DFT results

K2Li2TeSe3 (P3m1, no. 156), at a pressure of 0.5 GPa by GLLB-SC => calculated band gap 1.47 eV